| compound | space group | method | bulk elastic modulus [GPa] |
|---|---|---|---|
| yttrium copper nickel oxide Y24Cu7NiO48 | #2 | r²SCAN+U | 151 |
| intermetallic Zr6CoAl2 | #189 | DFT (r2SCAN) | 110 |
| bismuth cadmium oxide Bi4CdO8 | #2 | DFT (r2SCAN) | 66 |
| GaPO4 | #20 | DFT (r2SCAN) | 19 |